At the DFT-HSE06 level, MgZrPd2 (P63/mmc) shows an elastic stiffness coefficient c33 of 204.2 GPa, an elastic stiffness coefficient c44 of 23.52 GPa, a Hill-averaged Poisson ratio of 0.382, a polycrystalline longitudinal sound velocity of 4.713 km s⁻¹, a transverse sound velocity v_t of the polycrystalline aggregate of 2.058 km s⁻¹ and a θ_D from elastic constants of 264.8 K. At the DFT-PBEsol level, Ga2Ni4YLa (P-6m2) shows an elastic stiffness coefficient c33 of 111.3 GPa, an elastic stiffness coefficient c44 of 26.22 GPa, a Hill-averaged Poisson ratio of 0.324, a polycrystalline longitudinal sound velocity of 4.419 km s⁻¹, a transverse sound velocity v_t of the polycrystalline aggregate of 2.256 km s⁻¹ and a θ_D from elastic constants of 294.1 K. According to DFT-r2SCAN, AlTi4C2O (P-6m2) (constrained to the Ti4GaC2O lattice) has an elastic stiffness coefficient c33 of 379.2 GPa, an elastic stiffness coefficient c44 of 133.3 GPa, a Hill-averaged Poisson ratio of 0.198, a polycrystalline longitudinal sound velocity of 9.140 km s⁻¹, a transverse sound velocity v_t of the polycrystalline aggregate of 5.610 km s⁻¹ and a θ_D from elastic constants of 810.9 K. At the DFT-PBEsol level, SnIn2MgN4 (I-42m) (constrained to the MgIn2GeN4 lattice) shows an elastic stiffness coefficient c33 of 194.4 GPa, an elastic stiffness coefficient c44 of 87.09 GPa, a Hill-averaged Poisson ratio of 0.381, a polycrystalline longitudinal sound velocity of 6.160 km s⁻¹, a transverse sound velocity v_t of the polycrystalline aggregate of 2.704 km s⁻¹ and a θ_D from elastic constants of 381.1 K.